Calculated properties

When the Mn-Fe-Pt-Ni compound Mn5FePt2Ni8 in P-1, no. 2 (-3% biaxial strain in (001), no Poisson relaxation) is calculated with r²SCAN, the magnetic moment is 1.75 μB per atom. We ran r²SCAN on ordered Mg2Zr0.5Ti0.5FeRh4 in I4/mmm, no. 139 and found that its magnetic moment is 0.54 μB per atom. We ran GGA-PBEsol on the V-Ta-Fe compound VTaFe4 in F-43m, no. 216 (remark: doubtful: two programs disagree under PBEsol) and found that its magnetic moment is 0.50 μB per atom. We ran MS0 on Sb4MnSe8 in R-3m, no. 166 (+2.4% isotropic strain within the (0001) plane) and found that its magnetic moment is 0.31 μB per atom. When nickel manganese antimonide (Ni5Mn2Sb) in I4/mmm, no. 139 is calculated with r2SCAN+rVV10, the magnetic moment is 0.00 μB per atom. When the Mn-Pt-Pd-Ni compound Mn3PtPdNi7 in Pmmm, no. 47 (at p = 3 GPa) is calculated with LDA+SOC, the magnetic moment is 1.05 μB per atom. When palladium cobalt platinum germanide (PdCo2PtGe2) in Amm2, no. 38 (at p = 1.5 GPa) is calculated with vdW-DF2, the magnetic moment is 0.00 μB per atom. We ran HSE on dicobalt boride (Co2B) in I4/mcm, no. 140 (remark: doubtful: the cells may differ in a second way, such as a distortion that only some of them made, so their differences needn't come from the stated change) and found that its magnetic moment is 0.97 μB per atom. Measurements on it find a saturation moment per atom of 0.507 μB (printed per 3d atom). When MnCo3Al2 in P-3m1 (+3% uniaxial strain along [0001], other dimensions held) is calculated with r²SCAN, the magnetic moment is 0.75 μB per atom. When the U-Zn-Ga compound UZnGa in P63/mmc, no. 194 is calculated with HSE, the magnetic moment is 0.96 μB per atom. When the Cr-Ni-Au compound CrNi4Au3 in I4/mmm, no. 139 (constrained to the CrPt4Au3 lattice) is calculated with GGA-PBEsol, the magnetic moment is 0.38 μB per atom. When VFeCoRh in Pmmm is calculated with DFT-LDA, the magnetic moment is 0.23 μB per atom. When Ga2PdCo2IrMn2 in P-4m2, no. 115 is calculated with LAK, the magnetic moment is 1.22 μB per atom. We ran rMGGAC on MoAu2 in P6/mmm and found that its magnetic moment is 0.31 μB per atom. When MnCd3S3Se in Amm2, no. 38 is calculated with r2SCANh, the magnetic moment is 0.62 μB per atom. We ran vdW-DF2 on ordered CrTa0.5Nb0.5C2 in P2/m, no. 10 and found that its magnetic moment is 0.45 μB per atom. When the Ir-Co-Pd-Al compound Ir2Co2PdAl5 in C2/m, no. 12 is calculated with GGA-PBEsol, the magnetic moment is 0.12 μB per atom. When the Pd-Ni-Au compound Pd6NiAu in P4/mmm, no. 123 (collinear AFM, moments changing sign from one (100) plane to the next) is calculated with GGA-PBEsol (remark: doubtful), the magnetic moment is 0.00 μB per atom. We ran GGA-PBEsol on strontium nickel oxide (Sr3Ni2O5) in Cmmm, no. 65 and found that its magnetic moment is 0.07 μB per atom. We ran GGA-PBEsol on NiSrSb2O6 in R3, no. 146 and found that its magnetic moment is 0.20 μB per atom. We ran GGA-PBEsol on the Fe-Co-Pt compound Fe2CoPt3 in Cmmm, no. 65 (at p = 10 GPa) and found that its magnetic moment is 1.43 μB per atom. When iron cobalt platinum nitride (FeCo2PtN) in P4/mmm, no. 123 (at p = 3 GPa) is calculated with HSE, the magnetic moment is 1.40 μB per atom. We ran r²SCAN on the Fe-Zn compound FeZn6 in Fm-3m, no. 225 (FM) and found that its magnetic moment is 0.21 μB per atom. We ran GGA-PBEsol on Co3Cu7 in Cm (on the lattice of Rh3Cu7) and found that its magnetic moment is 0.50 μB per atom.